Formula & Space group & Case & Method & Magnetization M [Bohr magnetons per atom] \\
\hline
NiTaF6 & Fm-3m, cubic & - & GGA-PBEsol & 0.1 \\
CaEu2Zn2Ga & I4mm, tetragonal & - & r²SCAN & 2.4 \\
Mn2InAl & P4/mmm, tetragonal & on the lattice of Mn2InGa & WC & 1.2 \\
YCoF6 & R-3, rhombohedral & on the lattice of InCoF6 & HLE17 & 0.5 \\